{"formula": "MgIn₂Te₂Se₂", "sg": "C2", "case": "p-type conduction", "xc": "r2SCAN with spin–orbit coupling", "thermoelectric power at 300 K and a carrier density of 1e+18 cm⁻³ [uV/K]": 445, "thermoelectric power at 300 K and a carrier density of 1e+19 cm⁻³ [uV/K]": 257, "thermoelectric power at 300 K and a carrier density of 1e+20 cm⁻³ [uV/K]": 116, "thermoelectric power at 300 K and a carrier density of 1e+21 cm⁻³ [uV/K]": 63}
{"formula": "strontium dioxide (SrO₂)", "sg": "Pnma", "case": "mobile electrons", "xc": "HSE06 with spin–orbit coupling", "thermoelectric power at 300 K and a carrier density of 1e+18 cm⁻³ [uV/K]": -555, "thermoelectric power at 300 K and a carrier density of 1e+19 cm⁻³ [uV/K]": -358, "thermoelectric power at 300 K and a carrier density of 1e+20 cm⁻³ [uV/K]": -174, "thermoelectric power at 300 K and a carrier density of 1e+21 cm⁻³ [uV/K]": -56}
{"formula": "Cu3GaAl2Se6", "sg": "C2", "case": "holes", "xc": "r2SCAN with spin–orbit coupling", "remark": "The undoped crystal's own electrons and holes change the coefficient by 10 μV/K or more up to 10¹⁸ per cm³ at 900 K, and the second set's often at heavier doping and lower temperature too. Those values hang on the gap, and on giving electrons and holes the same relaxation time. r2SCAN usually makes a gap too narrow. HSE06 gives these bands a gap of 1.87 eV", "thermoelectric power at 300 K and a carrier density of 1e+18 cm⁻³ [uV/K]": 498, "thermoelectric power at 300 K and a carrier density of 1e+19 cm⁻³ [uV/K]": 310, "thermoelectric power at 300 K and a carrier density of 1e+20 cm⁻³ [uV/K]": 164, "thermoelectric power at 300 K and a carrier density of 1e+21 cm⁻³ [uV/K]": 68}
{"formula": "Bi₃O₃(AsO₄)", "sg": "R3m", "case": "mobile electrons", "xc": "HSE06 with spin–orbit coupling", "thermoelectric power at 300 K and a carrier density of 1e+18 cm⁻³ [uV/K]": -611, "thermoelectric power at 300 K and a carrier density of 1e+19 cm⁻³ [uV/K]": -414, "thermoelectric power at 300 K and a carrier density of 1e+20 cm⁻³ [uV/K]": -224, "thermoelectric power at 300 K and a carrier density of 1e+21 cm⁻³ [uV/K]": -66}
{"formula": "KYTe₂", "sg": "R3̄m", "case": "mobile electrons", "xc": "HSE06 with spin–orbit coupling", "thermoelectric power at 300 K and a carrier density of 1e+18 cm⁻³ [uV/K]": -530, "thermoelectric power at 300 K and a carrier density of 1e+19 cm⁻³ [uV/K]": -333, "thermoelectric power at 300 K and a carrier density of 1e+20 cm⁻³ [uV/K]": -151, "thermoelectric power at 300 K and a carrier density of 1e+21 cm⁻³ [uV/K]": -42}
{"formula": "RbScO₂", "sg": "R3̄m", "case": "mobile electrons", "xc": "r2SCAN with spin–orbit coupling", "thermoelectric power at 300 K and a carrier density of 1e+18 cm⁻³ [uV/K]": -542, "thermoelectric power at 300 K and a carrier density of 1e+19 cm⁻³ [uV/K]": -346, "thermoelectric power at 300 K and a carrier density of 1e+20 cm⁻³ [uV/K]": -162, "thermoelectric power at 300 K and a carrier density of 1e+21 cm⁻³ [uV/K]": -44}
{"formula": "Na₂Mg(SeO₄)₂·2H₂O", "sg": "P1̄", "case": "p-type conduction", "xc": "r2SCAN with spin–orbit coupling", "remark": "The holes are so heavy that they may hop rather than move in bands, which the calculation assumes", "thermoelectric power at 300 K and a carrier density of 1e+18 cm⁻³ [uV/K]": 738, "thermoelectric power at 300 K and a carrier density of 1e+19 cm⁻³ [uV/K]": 540, "thermoelectric power at 300 K and a carrier density of 1e+20 cm⁻³ [uV/K]": 344, "thermoelectric power at 300 K and a carrier density of 1e+21 cm⁻³ [uV/K]": 164}
{"formula": "Sr₂AuSb", "sg": "Fm3̄m", "case": "mobile electrons", "xc": "r2SCAN with spin–orbit coupling", "remark": "The undoped crystal's own electrons and holes change the coefficient by 10 μV/K or more up to 10¹⁸ per cm³ at 600 K and up to 10¹⁹ at 900 K, and the second set's often at heavier doping and lower temperature too. Those values hang on the gap, and on giving electrons and holes the same relaxation time. r2SCAN usually makes a gap too narrow. HSE06 gives these bands a gap of 0.70 eV", "thermoelectric power at 300 K and a carrier density of 1e+18 cm⁻³ [uV/K]": -468, "thermoelectric power at 300 K and a carrier density of 1e+19 cm⁻³ [uV/K]": -283, "thermoelectric power at 300 K and a carrier density of 1e+20 cm⁻³ [uV/K]": -162, "thermoelectric power at 300 K and a carrier density of 1e+21 cm⁻³ [uV/K]": -79}
{"formula": "Li₃DySb₂", "sg": "P3̄m1", "case": "mobile electrons", "xc": "r2SCAN with spin–orbit coupling", "remark": "The undoped crystal's own electrons and holes change the coefficient by 10 μV/K or more up to 10²⁰ per cm³ at 300 K, up to 10²⁰ at 600 K and up to 10²⁰ at 900 K, and the second set's often at heavier doping and lower temperature too. Those values hang on the overlap, and on giving electrons and holes the same relaxation time. r2SCAN can close a real gap. In the DFT code and without spin-orbit coupling, HSE06 gives these bands a gap of 0.12 eV", "thermoelectric power at 300 K and a carrier density of 1e+18 cm⁻³ [uV/K]": -38, "thermoelectric power at 300 K and a carrier density of 1e+19 cm⁻³ [uV/K]": -53, "thermoelectric power at 300 K and a carrier density of 1e+20 cm⁻³ [uV/K]": -88, "thermoelectric power at 300 K and a carrier density of 1e+21 cm⁻³ [uV/K]": -41}
{"formula": "C₁₆H₁₆N₂O₁₀Zn", "sg": "P1", "case": "p-type conduction", "xc": "r2SCAN with spin–orbit coupling", "remark": "The holes are so heavy that they may hop rather than move in bands, which the calculation assumes", "thermoelectric power at 300 K and a carrier density of 1e+18 cm⁻³ [uV/K]": 742, "thermoelectric power at 300 K and a carrier density of 1e+19 cm⁻³ [uV/K]": 543, "thermoelectric power at 300 K and a carrier density of 1e+20 cm⁻³ [uV/K]": 345, "thermoelectric power at 300 K and a carrier density of 1e+21 cm⁻³ [uV/K]": 144}
{"formula": "ZrP2O7", "sg": "Pa-3", "case": "holes", "xc": "HSE06 with spin–orbit coupling", "remark": "The holes are so heavy that they may hop rather than move in bands, which the calculation assumes", "thermoelectric power at 300 K and a carrier density of 1e+18 cm⁻³ [uV/K]": 778, "thermoelectric power at 300 K and a carrier density of 1e+19 cm⁻³ [uV/K]": 580, "thermoelectric power at 300 K and a carrier density of 1e+20 cm⁻³ [uV/K]": 381, "thermoelectric power at 300 K and a carrier density of 1e+21 cm⁻³ [uV/K]": 179}
{"formula": "SrLa2S2F4", "sg": "I4/mmm", "case": "electrons", "xc": "r2SCAN with spin–orbit coupling", "thermoelectric power at 300 K and a carrier density of 1e+18 cm⁻³ [uV/K]": -465, "thermoelectric power at 300 K and a carrier density of 1e+19 cm⁻³ [uV/K]": -271, "thermoelectric power at 300 K and a carrier density of 1e+20 cm⁻³ [uV/K]": -104}
{"formula": "AgCuCdSiTe₄", "sg": "I4̄", "case": "p-type conduction", "xc": "r2SCAN with spin–orbit coupling", "remark": "The undoped crystal's own electrons and holes change the coefficient by 10 μV/K or more up to 10¹⁸ per cm³ at 600 K and up to 10¹⁹ at 900 K, and the second set's often at heavier doping and lower temperature too. Those values, of which some even have their sign reversed, hang on the gap, and on giving electrons and holes the same relaxation time. r2SCAN usually makes a gap too narrow. HSE06 gives these bands a gap of 0.96 eV", "thermoelectric power at 300 K and a carrier density of 1e+18 cm⁻³ [uV/K]": 446, "thermoelectric power at 300 K and a carrier density of 1e+19 cm⁻³ [uV/K]": 255, "thermoelectric power at 300 K and a carrier density of 1e+20 cm⁻³ [uV/K]": 99, "thermoelectric power at 300 K and a carrier density of 1e+21 cm⁻³ [uV/K]": 38}
{"formula": "Al2MoO6", "sg": "P42/mnm", "case": "holes", "xc": "r2SCAN with spin–orbit coupling", "remark": "The undoped crystal's own electrons and holes change the coefficient by 10 μV/K or more up to 10¹⁸ per cm³ at 900 K, and the second set's often at heavier doping and lower temperature too. Those values hang on the gap, and on giving electrons and holes the same relaxation time. r2SCAN usually makes a gap too narrow. HSE06 gives these bands a gap of 2.21 eV", "thermoelectric power at 300 K and a carrier density of 1e+18 cm⁻³ [uV/K]": 565, "thermoelectric power at 300 K and a carrier density of 1e+19 cm⁻³ [uV/K]": 368, "thermoelectric power at 300 K and a carrier density of 1e+20 cm⁻³ [uV/K]": 180, "thermoelectric power at 300 K and a carrier density of 1e+21 cm⁻³ [uV/K]": 49}
{"formula": "Cu₂In₂TeS₃", "sg": "C2", "case": "p-type conduction", "xc": "r2SCAN with spin–orbit coupling", "remark": "The undoped crystal's own electrons and holes change the coefficient by 10 μV/K or more up to 10¹⁹ per cm³ at 600 K and up to 10²⁰ at 900 K, and the second set's often at heavier doping and lower temperature too. Those values, of which some even have their sign reversed, hang on the gap, and on giving electrons and holes the same relaxation time. r2SCAN usually makes a gap too narrow. HSE06 gives these bands a gap of 1.01 eV", "thermoelectric power at 300 K and a carrier density of 1e+18 cm⁻³ [uV/K]": 565, "thermoelectric power at 300 K and a carrier density of 1e+19 cm⁻³ [uV/K]": 372, "thermoelectric power at 300 K and a carrier density of 1e+20 cm⁻³ [uV/K]": 200, "thermoelectric power at 300 K and a carrier density of 1e+21 cm⁻³ [uV/K]": 79}
{"formula": "K₃MnCrO₈", "sg": "R3m", "case": "mobile electrons", "xc": "HSE06 with spin–orbit coupling", "remark": "The electrons are so heavy that they may hop rather than move in bands, which the calculation assumes", "thermoelectric power at 300 K and a carrier density of 1e+18 cm⁻³ [uV/K]": -823, "thermoelectric power at 300 K and a carrier density of 1e+19 cm⁻³ [uV/K]": -625, "thermoelectric power at 300 K and a carrier density of 1e+20 cm⁻³ [uV/K]": -426, "thermoelectric power at 300 K and a carrier density of 1e+21 cm⁻³ [uV/K]": -225}
{"formula": "Sr₃Ga₃Ge₂NbO₁₄", "sg": "P321", "case": "p-type conduction", "xc": "r2SCAN with spin–orbit coupling", "remark": "The holes are so heavy that they may hop rather than move in bands, which the calculation assumes", "thermoelectric power at 300 K and a carrier density of 1e+18 cm⁻³ [uV/K]": 753, "thermoelectric power at 300 K and a carrier density of 1e+19 cm⁻³ [uV/K]": 555, "thermoelectric power at 300 K and a carrier density of 1e+20 cm⁻³ [uV/K]": 358, "thermoelectric power at 300 K and a carrier density of 1e+21 cm⁻³ [uV/K]": 166}
{"formula": "Ba(ClO₃)₂·H₂O", "sg": "C2/c", "case": "p-type conduction", "xc": "HSE06 with spin–orbit coupling", "remark": "The holes are so heavy that they may hop rather than move in bands, which the calculation assumes", "thermoelectric power at 300 K and a carrier density of 1e+18 cm⁻³ [uV/K]": 770, "thermoelectric power at 300 K and a carrier density of 1e+19 cm⁻³ [uV/K]": 571, "thermoelectric power at 300 K and a carrier density of 1e+20 cm⁻³ [uV/K]": 373, "thermoelectric power at 300 K and a carrier density of 1e+21 cm⁻³ [uV/K]": 176}
{"formula": "BaPd2Se4", "sg": "P21/m", "case": "electrons", "xc": "r2SCAN with spin–orbit coupling", "remark": "The undoped crystal's own electrons and holes change the coefficient by 10 μV/K or more up to 10¹⁸ per cm³ at 600 K and up to 10¹⁹ at 900 K, and the second set's often at heavier doping and lower temperature too. Those values hang on the gap, and on giving electrons and holes the same relaxation time. r2SCAN usually makes a gap too narrow. HSE06 gives these bands a gap of 1.09 eV", "thermoelectric power at 300 K and a carrier density of 1e+18 cm⁻³ [uV/K]": -462, "thermoelectric power at 300 K and a carrier density of 1e+19 cm⁻³ [uV/K]": -267, "thermoelectric power at 300 K and a carrier density of 1e+20 cm⁻³ [uV/K]": -96, "thermoelectric power at 300 K and a carrier density of 1e+21 cm⁻³ [uV/K]": -17}
{"formula": "distrontium titanate (Sr₂TiO₄)", "sg": "P2₁/c", "case": "mobile electrons", "xc": "r2SCAN with spin–orbit coupling", "thermoelectric power at 300 K and a carrier density of 1e+18 cm⁻³ [uV/K]": -549, "thermoelectric power at 300 K and a carrier density of 1e+19 cm⁻³ [uV/K]": -356, "thermoelectric power at 300 K and a carrier density of 1e+20 cm⁻³ [uV/K]": -197, "thermoelectric power at 300 K and a carrier density of 1e+21 cm⁻³ [uV/K]": -107}
{"formula": "Sc₂MoO₆", "sg": "P4₂/mnm", "case": "mobile electrons", "xc": "r2SCAN with spin–orbit coupling", "thermoelectric power at 300 K and a carrier density of 1e+18 cm⁻³ [uV/K]": -674, "thermoelectric power at 300 K and a carrier density of 1e+19 cm⁻³ [uV/K]": -475, "thermoelectric power at 300 K and a carrier density of 1e+20 cm⁻³ [uV/K]": -280, "thermoelectric power at 300 K and a carrier density of 1e+21 cm⁻³ [uV/K]": -108}
{"formula": "AgSbF6", "sg": "Ia-3", "case": "holes", "xc": "HSE06 with spin–orbit coupling", "remark": "The holes are so heavy that they may hop rather than move in bands, which the calculation assumes", "thermoelectric power at 300 K and a carrier density of 1e+18 cm⁻³ [uV/K]": 766, "thermoelectric power at 300 K and a carrier density of 1e+19 cm⁻³ [uV/K]": 568, "thermoelectric power at 300 K and a carrier density of 1e+20 cm⁻³ [uV/K]": 371, "thermoelectric power at 300 K and a carrier density of 1e+21 cm⁻³ [uV/K]": 181}
{"formula": "Li₂AuIn", "sg": "F4̄3m", "case": "mobile electrons", "xc": "r2SCAN with spin–orbit coupling", "remark": "The undoped crystal's own electrons and holes change the coefficient by 10 μV/K or more up to 10²¹ per cm³ at 300 K, up to 10²¹ at 600 K and up to 10²¹ at 900 K, and the second set's often at heavier doping and lower temperature too. Those values hang on the overlap, and on giving electrons and holes the same relaxation time. r2SCAN can close a real gap. HSE06 gives these bands no gap", "thermoelectric power at 300 K and a carrier density of 1e+18 cm⁻³ [uV/K]": 0, "thermoelectric power at 300 K and a carrier density of 1e+19 cm⁻³ [uV/K]": 0, "thermoelectric power at 300 K and a carrier density of 1e+20 cm⁻³ [uV/K]": 0, "thermoelectric power at 300 K and a carrier density of 1e+21 cm⁻³ [uV/K]": 0}
{"formula": "chalcopyrite BeSnP₂", "case": "p-type conduction", "xc": "HSE06 with spin–orbit coupling", "thermoelectric power at 300 K and a carrier density of 1e+18 cm⁻³ [uV/K]": 448, "thermoelectric power at 300 K and a carrier density of 1e+19 cm⁻³ [uV/K]": 264, "thermoelectric power at 300 K and a carrier density of 1e+20 cm⁻³ [uV/K]": 118, "thermoelectric power at 300 K and a carrier density of 1e+21 cm⁻³ [uV/K]": 40}